DFT results

We ran r2SCAN on HSE06 geometries on F incorporated on the C sublattice neighboring a F interstitial in 4H-carborundum in P6_3mc, #186 (4H polytype, charge +1, spin 1/2, on the quasi-cubic site of C, about C1 symmetry, nucleus: C with 4 Si at 1.88 to 1.89 Å, 6.52 Å from the atom with the most spin) (remark: probably depends on the cell's size; in a test radical the isotropic part was over 25% off the all-electron value) and found that its ¹³C isotropic hyperfine parameter a_iso is 17.9 MHz and its ¹³C anisotropic hyperfine parameter b (A∥ = a + 2b) is 0.80 MHz.
When the etch step (*O)3Si(OH) + HF(g) → (*O)2SiF(OH) + *OH (HF breaking the Si-O back bond, with a neighbouring group of the surface as the proton's relay) on amorphous SiO2 with a free OH density of 1.4 nm⁻² (initial d(Si-O) = 1.62, 1.63, 1.65, 1.66 Å at the reacting Si, 1.63 Å bond broken, cell area 1.45 nm²) is calculated with r2SCAN+rVV10 (remark: not checked against measurements; one patch of a glass that a learned potential made; one site of one small amorphous model; other bonds change too; the surface is metastable, as it has a lower form), the ΔE (separated reactants → product) is -1.48 eV.
We ran r²SCAN on Mg2Ir5SiB2 in P4/mbm, #127 (r2SCAN-optimized geometry) and found that its resistivity–mean free path product for transport along a, constant-λ approximation is 35.2 ×10⁻¹⁶ Ω m², its ρλ along the c axis at constant λ is 16.9 ×10⁻¹⁶ Ω m² and its resistivity-mean free path product ρλ in the constant-λ approximation (from the orientationally averaged conductivity) is 25.9 ×10⁻¹⁶ Ω m².
We ran r2SCAN+rVV10 on an isolated slab with 3 metal-atom layers built from bulk antipolar Pbca HfO2 in the (011) orientation (Miller indices referred to a 10.0 × 5.2 × 5.0 Å cell, clean surface) (remark: not checked against measurements; the film left that phase as it relaxed, and what it became depends on the search) and found that its slab energy in excess of the bulk crystal divided by the total area of both surfaces is 1.684 J/m^2, its energy difference E − Em (m: bulk monoclinic P21/c phase) is 1291.7 meV per cation and its absolute electrostatic potential energy difference between the vacuum regions on either side of the slab is 0.00 eV.
We ran PBE0-D3(BJ)//ωB97X-D3(BJ) on the gas-phase dissociative ionization e⁻ + Hf(EtCp)(NMe2)2 → Hf(EtCp)(NMe2)⁺ (rearranged) + NMe2 + 2 e⁻ (remark: not checked against measurements) and found that its thermodynamic threshold (T = 0 K) is 8.92 eV.
We ran PW6B95-D3(BJ)//ωB97X-D3(BJ) on the entrance-channel complex for gas-phase MoOF4 + Si(OOH)(OSiH3)3 → MoO(OOSi(OSiH3)3)F3 + HF (singlet; second reactant: a molecular model of a hydroperoxide; surface modeled: silica) (remark: not checked against measurements) and found that its H_rel (298 K, separated reactants as zero) is -75.5 kJ mol⁻¹.
When a surface Zr atom (bonded to 6 O and H; 0.9 Å below the adsorbate-free surface's top heavy atom) beside reacted B2H6 (rearranged) on ZrO2(-111) (monoclinic, clean surface) (adsorbed at a surface density of 0.75 × 10¹⁴ per cm²) is calculated with HSE06 ΔSCF on r2SCAN+rVV10 geometries (remark: its lab check passed, but had no case like this; other products may be lower; less sure for a transition metal in a compound), the zirconium 3d5/2 core-electron binding energy shift (ΔCEBE) from the same level in the substrate is 0.04 eV.
When Mg at the hcp Ru Σ7 (21-30)[0001] symmetric tilt GB (one segregated atom for every 0.61 nm² of boundary) is calculated with r²SCAN (remark: this method missed its lab check), the segregation energy at the most stable site, relative to a substitutional site in bulk Ru (negative = favorable segregation) is -1.65 eV.